Simulation summary

Cl2 Cr1 O2 [P21, no. 4], pressurized to 1.5 GPa / HSE06+D3 / maximum distance from O to its first-shell neighbors 1.551 Å / volumetric change -13.78 %